Computed values

r2SCAN+rVV10 gives polar orthorhombic (Pca21) HfO2 with Y on 6.25% of the cation sites and Mo on 3.12% of the cation sites (stress-free, one quasi-random Hf29Y2MoO64 cell, lowest unconstrained path found for polarization reversal in 32 formula units) (remark: not checked against measurements) a barrier height for polarization switching of 49.8 meV per formula unit.

ωB97X-D3(BJ) gives the gas-phase protolysis Cu(P(CH3)3)(acac) + CH3OH → Cu(P(CH3)3)(CH3O) + Hacac (Hacac: acetylacetone (enol), acac: acetylacetonate) a d(Cu–O) of the new bond in the first product of 1.80 Å, a Cu-O Mayer BO (bond formed, product 1) of 0.87, a Hirshfeld atomic charge of copper in product 1 of 0.25 e, a H-O bond length in the second product (bond formed by the reaction) of 1.01 Å and a Mayer's bond order for the new hydrogen-oxygen bond in the second-listed product of 0.86.

r2SCAN gives a Zn atom (bonded to 5 O; 3.92 Å from the defect) at interstitial H (charge +1; as a hydroxyl; nearest metals Zn at 2.4 Å, Zn at 2.4 Å, In at 2.6 Å, Ga at 2.7 Å and In at 2.9 Å) in In-Ga-Zn oxide (amorphous, 5:1:6 metal atomic ratio) (remark: not checked against measurements; a learned potential made the glass; without the cell's charged background, about 0.2 eV higher per unit of positive charge; with the core hole its sign may differ) an initial-state contribution to the Zn 1s binding energy shift from the average over Zn atoms in the defect-free film of 0.02 eV and a Zn 1s binding energy shift in the initial-state approximation, relative to the same atom without the defect of -0.01 eV.

HSE06 predicts that an O vacancy with added 2 H near the interface of SiO2 on Si(001) (model 2) (1.4 Å into the amorphous SiO2 from interface 1) (remark: one site in one model) has a net spin moment, q = 0 of 0.00 Bohr magnetons.

HISS gives a threefold-coordinated As with a dangling bond (bonded to three Ga) near the HfO2/GaAs(110) interface (1.3 Å into the GaAs from interface 1, the upper (110) face of GaAs against HfO2, total charge +1, reaction: As-H + H on an anion → bare As + H2) (remark: one path at one site in one model; an end point may not be fully relaxed; more than one step, with one saddle converged; HSE06 and r2SCAN have different tops; not checked against measurements) an energy barrier from the initial state to the transition state of 1.98 eV.

r2SCAN on HSE06 geometries gives a Na–N defect pair (Na_Mg–N_O) in magnesium monoxide (charge +1, spin 1/2, about Cs symmetry, nucleus: Na with 5 O at 2.20 to 2.23 Å and 1 N at 2.70 Å, part of the defect, 2.7 Å from the atom with the most spin) (remark: this charge is never the stable one; the isotropic part lacks core polarization) an isotropic ²³Na HFCC of -0.68 MHz and a b(²³Na) [A∥ = a + 2b] of 0.49 MHz.

r2SCAN+rVV10//rev-vdW-DF2 gives SiH4* + F* → SiH3* + HF* on Si-terminated tetragonal MoSi2(112) at a precoverage of 16.9 F/nm² (1.24 nm² cell) (remark: not checked against measurements; the surface itself rearranges; the layer rearranges into a higher form than its reference, and a lower one may exist; the layer has a lower arrangement that the search missed; may include a further rebuilding of the surface) a ΔE_rxn (species adsorbed separately) of 1.07 eV.

PBEsol on HSE06 geometries gives F on C's site next to P on C's site in 4H-SiC [P63mc] (4H polytype, charge +1, spin 1/2, on the quasi-cubic site of C and the quasi-cubic site of C, about C1 symmetry, nucleus: F with 1 Si at 1.63 Å, part of the defect, 2.23 Å from the atom with the most spin) a spin-up minus spin-down electron count in the atom's Voronoi cell of 0.054 electrons.